Compound; Space group; System; Theory; Remark; Result
wurtzite zinc monoxide; #186; Mg_Zn-Ag_Zn associate, charge +1, spin 1, about C1 symmetry, nucleus: Zn with 4 O at 1.95 to 2.03 Å, 3.31 Å from the atom with the most spin; r²SCAN on HSE06 geometries; the isotropic part lacks core polarization; "isotropic hyperfine coupling constant of ⁶⁷Zn -5.42 MHz; axial hyperfine parameter b(⁶⁷Zn) (where A∥ = a + 2b) -0.58 MHz"
hexagonal La2O3; P-3m1; C on O's site, net spin 0 μB at charge +4 and 1 μB at charge +3, in a metastable form at charge +3; HSE06; "it has rearranged away from the named sites; one charge is never the lowest (negative U); an unsure charge correction; the host also self-traps holes; such barriers missed their lab check, and real ones can be far lower"; "classical hole capture barrier at charge +3 from the configuration coordinate diagram 0.59 eV; non-radiative hole-capture barrier by Marcus theory, starting from charge state +3 0.78 eV"
reaction Ru(C6H6)(chd)* + O* → Ru(cyclo[CCHCHCHCHCH])(chd)* + OH* on Ru(10-15) precovered with 5.9 O per nm²; -; 1.69 nm² cell, chd: 1,3-cyclohexadiene; harmonic transition-state theory on r²SCAN+rVV10//rev-vdW-DF2; "the same calculation in rev-vdW-DF2 missed its lab check on clean surfaces' barriers; the layer rearranges into a higher form than its reference, and a lower one may exist; an adsorbate's ring lies on the surface, and has nearly left its metal; the search may have missed a lower arrangement of the layer; may be too fast, as any rise to the separated fragments isn't counted"; "log10 k_fwd (s⁻¹ per site, unit coverages) at 200 °C 1.0; log10 k_fwd (s⁻¹ per site, unit coverages) at 300 °C 3.2; log10 k_fwd (s⁻¹ per site, unit coverages) at 400 °C 4.7"
hydroxylated (001) surface of anatase TiO2 with 4.7 terminal OH groups per nm²; -; "Cl atom (in ClH2Si; bonded to Si) of the adsorbed product of the step O-H* + SiH2Cl2 → O-SiH2Cl* + HCl, areal coverage of 0.78 per square nanometer"; r²SCAN ΔSCF on r²SCAN+rVV10 geometries; "not checked against measurements; the real surface's full reconstruction is left out; the product may have lower forms"; "Cl 2p3/2 XPS chemical shift referenced to the Cl atom bonded to Si in the free SiH2Cl2 molecule -1.35 eV; initial-state component of the Cl 2p3/2 binding energy shift with respect to Cl bound to Si in gaseous SiH2Cl2 -0.26 eV; Cl 2p3/2 BE shift due to final-state effects, referenced to Cl bound to Si in SiH2Cl2 vapor -1.09 eV"
amorphous InGaZnO4 with a low mass density of 5.24 g cm⁻³; -; "Ga atom (bonded to 4 O; 2.24 Å from the defect) at an O vacancy holding one H (charge -1; as H on metal; the missing O was bonded to 1 In, 1 Ga and 1 Zn; nearest metals Ga at 1.5 Å, Zn at 1.7 Å, In at 2.3 Å, Zn at 3.0 Å and Zn at 3.3 Å)"; HSE06 on r²SCAN geometries; "such values missed their lab check; a learned potential made the glass; it may ionize in a larger cell; metals trap two of the electrons, and in HSE06 such forms are almost never as stable as charge +1"; ⁷¹Ga quadrupolar coupling constant C_Q 13.3 MHz
surface-fluorinated monoclinic HfO2(-111) (F coverage: 18.3 atoms/nm²); -; "reaction Hf* + 4 F* + 3 H2(g) → Hf vacancy + HfH3F(g) + 3 HF(g) at a top Hf atom (originally bonded to 6 F; already out on the surface, 6.3 Å from its lattice site), rebuilt surface structure, A_cell = 1.31 nm²"; HSE06-D3(BJ)//r²SCAN+rVV10; "r2SCAN+rVV10 missed its lab check on which materials etch; the surface has many rebuilt forms, and lower ones may exist; the surface is metastable, as it has a lower form"; energy change of the overall reaction per etched atom 8.85 eV
aqueous-phase Si–N bond cleavage by H2O in the silicon nitride model cluster SiF3-NHSiH3; -; in neat water with 2 additional explicit waters, associative route; PBE0-D3(BJ)/SMD//B3LYP-D4; "this method missed its lab check; the change with temperature is unreliable; ωB97M-V's Si-N barriers are far below those from measured etch rates"; "log10 of the pseudo-first-order Eyring rate constant per bond in s⁻¹ at 80 °C in pure water 4.3; log10 of the pseudo-first-order Eyring rate constant per bond in s⁻¹ at 160 °C in pure water 4.3"
gallium zinc oxide (amorphous, 5 Ga per 1 Zn); -; "O atom (neighbours Ga at 1.91 Å (which has 4 O), Ga at 1.92 Å (4 O), Ga at 1.95 Å (5 O); 1.63 Å from the defect) at an O vacancy (charge +2; the missing O was bonded to 2 Ga and 1 Zn; nearest metals Ga at 1.8 Å, Zn at 2.4 Å, Ga at 2.5 Å, Ga at 3.2 Å and Ga at 3.5 Å)"; LAK with a full core hole on r²SCAN geometries; "such values missed their lab check; a learned potential made the glass"; "O K-edge absorption onset shift relative to the same atom without the defect -0.28 eV; change in oxygen K-edge X-ray absorption centroid energy from that of the same atom without the defect -0.08 eV"
indium gallium oxide (amorphous, 1 In per 5 Ga); -; "hydroxyl's O at interstitial H (charge -1; with two electrons trapped on metals)"; LAK ΔSCF on r²SCAN geometries; "a learned potential made the glass; some sites may ionize in a larger cell; some sites aren't minima in HSE06; most sites include a lasting rearrangement of the glass; most sites are probably less stable than at charge +1"; dispersion (1 s.d.) of oxygen 1s core-level shifts among 33 sites 0.50 eV
beta-Si3N4; P63/m; interstitial C, charge -2, no free-carrier scattering, 1e20 defects/cm³, averaged over directions; HSE06 (partly with r²SCAN force constants) + T-matrix and Boltzmann transport; "the same calculation in r2SCAN missed its lab check on dopants that give free carriers; the defect's scattering is probably a little low; this method makes the pure crystal's conductivity far too high"; LTC at 300 K with the defect modelled as massless and altering only the interatomic force constants 89.7 W/m·K
cubic scandium sesquioxide; #206; N_O, net magnetization 1 μB (q = +4), 2 μB (q = +3), metastable geometry for q = +3; DD-r²SCAN + one-dimensional multiphonon theory with HSE06 coupling; "it has rearranged away from the named sites; one charge is never the lowest (negative U); from an extrapolated curve; other routes probably dominate; such values missed their lab check badly, and real capture can be far faster"; direct multiphonon-emission cross section for conduction-band electron capture at 300 K, q = +4 7.6e-20 cm²
cubic ruthenium monosilicide; #221; pure shear stress on the (112) plane in the [-1-11] direction; r2SCAN; past the first instability in r2SCAN; "normal strain εn across the shear plane at γ = 17.5% 0.5 %; normal strain εn across the shear plane at γ = 21% 1.3 %; normal strain εn across the shear plane at γ = 24.5% 2.1 %; normal strain εn across the shear plane at γ = 28% 2.7 %"